Simulation summary

Sr2AgIn3 in Cm | r2SCAN | elastic constant (C46): 7.2 GPa
NaLaCo4P4 in P4/mmm | r2SCAN | mean Bader charge (Na): 0.83 e | mean Bader charge (La): 1.53 e | mean Bader charge (Co): 0.11 e | mean Bader charge (P): -0.70 e
NdIr2Si2 in P4/nmm | r2SCAN | unscreened plasma energy of free electrons: 4.15 eV | least unscreened plasma energy over polarisations: 2.34 eV | lowest plasmon: 18.24 eV | plasmonic quality −ε1/ε2 at 633 nm: 0.08 | sunlight absorbed by an opaque piece: 45 % | daylight through a 10 nm film: 28 %
CaRh2Sn2 in P4/nmm | r2SCAN | bulk modulus: 106 GPa
Sc2Ni2Sn3 in Cmcm | r2SCAN | states at the Fermi level per eV per atom of its element (Sc 3d): 0.68 | states at the Fermi level per eV per atom of its element (Ni 3d): 0.49 | states at the Fermi level per eV per atom of its element (Sn 5s): 0.023 | states at the Fermi level per eV per atom of its element (Sn 5p): 0.29
ZrTi2Zn in P4/mmm | r2SCAN | resistivity times mean free path along worst axis: 25.9 ×10⁻¹⁶ Ω m²
La4IrSn in P21/m, recoil-free γ-ray resonance absorption by iridium-193 | r2SCAN | isomer shift against Ir metal (Ir): 2.94 mm/s
(NH4)2Si(NH3)S3·2NH3 in P-1 | r2SCAN+rVV10 | mean Bader charge (Si): 2.82 e | mean Bader charge (N): -1.24 e | mean Bader charge (H): 0.45 e | mean Bader charge (S): -1.40 e
LaMg3As3 in R-3 | r2SCAN+rVV10 | elastic constant (C11): 105 GPa | elastic constant (C12): 38.8 GPa | elastic constant (C13): 34.5 GPa | elastic constant (C33): 90.5 GPa | elastic constant (C44): 43.9 GPa | elastic constant (C14): 1.2 GPa
Y3ScPd4 in Pmmm | r2SCAN | energy of formation: -0.9 eV per atom
Pd12CuAu6 in R-3 | r2SCAN | electrons per atom (filled shells, Pd 4d): 9.4 | band centre from the Fermi level (filled shells, Pd 4d): -2.22 eV | electrons per atom (filled shells, Cu 3d): 9.8 | band centre from the Fermi level (filled shells, Cu 3d): -1.75 eV | electrons per atom (filled shells, Au 5d): 9.7 | band centre from the Fermi level (filled shells, Au 5d): -4.00 eV
Sr2Pd4InSb3 in P-4m2 | r2SCAN | unscreened plasma energy of free electrons: 4.61 eV | least unscreened plasma energy over polarisations: 3.86 eV | lowest plasmon: 12.22 eV | plasmonic quality −ε1/ε2 at 633 nm: 0.62 | sunlight absorbed by an opaque piece: 40 % | daylight through a 10 nm film: 49 %
KTl2ReF8 in P2/m | r2SCAN | volume: 21 Å³ per atom
SrPd3Ag2 in P6/mmm | r2SCAN | states at the Fermi level per eV per atom of its element (Sr 4d): 0.16 | states at the Fermi level per eV per atom of its element (Pd 4d): 0.38 | states at the Fermi level per eV per atom of its element (Ag 4d): 0.037
IrPdSb4 in P21/c | r2SCAN | states at the Fermi level: 0.49 per eV per atom
Na2ScGaBr6 in R3 | HSE06 | calculated least direct gap: 3.50 eV | calculated band gap with spin-orbit coupling: 3.37 eV
MgCd4Te5 in I-4m2 | r2SCAN+rVV10 | shear modulus: 13.5 GPa | Young's modulus: 36.5 GPa | Poisson ratio: 0.35 | density: 5.37 g/cm³ | hydrostatic bulk modulus: 41.5 GPa | universal anisotropy index: 1.0
CaMn3V4O12 in C2/m | r2SCAN+U | states at the Fermi level: 0.049 per eV per atom
Mn3OF5 in C2/m | r2SCAN+U | effective density of valence states at 300 K: 2.8e+20 per cm³ | distance to the next valence band of its spin: 0.01 eV | distance to the valence top of the other spin: 0.27 eV
Lu2TiO5 in Pnma | r2SCAN | mean Bader basin volume (Lu): 11.9 Å³ | mean Bader basin volume (Ti): 7.0 Å³ | mean Bader basin volume (O): 13.5 Å³
CoZr6N4 in Cmcm | r2SCAN | largest spin moment within a sphere: 0.84 μB
ZrPdGa in P-6m2 | r2SCAN | absorption of a small sphere in water (400 to 700 nm): 15 μm²/μm³ | absorption of a small sphere in water (700 to 1350 nm): 5.4 μm²/μm³
Ba4AlNbO8 in P21/c | r2SCAN | bulk modulus: 82 GPa
Y3Au in Pnma | r2SCAN | elastic constant (C44): 13.1 GPa | elastic constant (C55): 24.3 GPa | elastic constant (C66): 26.0 GPa